Simulation summary

Crystal; Space group; Theory; Remark; Energy relative to the R3m structure [meV/atom]
2H-CuAlO₂; P6₃/mmc; MACE-MPA-0 (machine-learned potential); -; -414.4
rock-salt SiC; Fm3̄m; GGA-PBE; doubtful: it includes the strain energy of another functional's geometry; 726.0
GeSb₂S₄; I4̄m2; LDA; doubtful: it includes the strain energy of another functional's geometry; 21.38
orthorhombic perovskite BaTiO₃; -; PBE+U; -; 0.16
inverse spinel MgGa2O4; Imma; GFN1-xTB (tight binding); -; -63.70
CdZnSe₂; P3m1; LDA; -; 3.45
Cd₂SeTe; P3m1; r2SCAN+rVV10+SOC; -; 1.59
CuAu-ordered GaAlN₂; -; LDA; -; -5.90
cubic perovskite PbTiO₃; -; r²SCAN; doubtful: it includes the strain energy of another functional's geometry; 17.69
SrTiO₃; Amm2; rigid-ion Morse (force field); -; 0.00
SnGe; P6₃mc; r²SCAN; doubtful: it includes the strain energy of another functional's geometry; -61.78
MgZnO₂; P3m1; r2SCAN+D3(BJ); doubtful: it includes the strain energy of another functional's geometry; -17.38